Crystal & Symmetry & System & Method & Remark & Result \\
\hline
3R-tungsten diselenide & - & H interstitial defect & r²SCAN+rVV10 with HSE06 band edges & - & zero phonon line (hole capture at charge 0) 1.12 eV; relaxation energy (hole capture at charge 0) 0.09 eV; mean phonon energy (hole capture at charge 0) 27 meV; lower bound on the Huang Rhys factor (hole capture at charge 0) 3.4; classical barrier to nonradiative capture (hole capture at charge 0) 2.85 eV; emission peak if radiative (hole capture at charge 0) 1.02 eV \\
Mo$_{0.5}$Ge$_{0.5}$O$_{2}$ & P4$_{2}$/mnm, No. 136 & random mixed crystal & r²SCAN+U & - & formation energy -1.94 eV/atom \\
barium nickel tantalate & P$\bar{3}$m1, No. 164 & (01$\bar{1}$2) slab, terminated by half a plane of O, with Ba beneath & r²SCAN+U & - & moment within spheres of topmost atoms (Ni) 1.69 μB \\
LaMg$_{2}$NbN$_{4}$ & Pmn2$_{1}$, No. 31 & missing La atom, defect formation energy minimized over growth conditions & r²SCAN with HSE06 band edges & further charges may be stable & formation energy with Fermi level at valence band top (charge -1) 8.89 eV; formation energy with Fermi level at valence band top (charge -2) 9.48 eV; formation energy with Fermi level at valence band top (charge -3) 10.87 eV \\